First-principles data

monoclinic Ni2CuAl2 intermetallic [No. 15] was studied in r²SCAN, where its wavelength at the reflectance minimum equals 440 nm and its dip reflectance equals 40 %.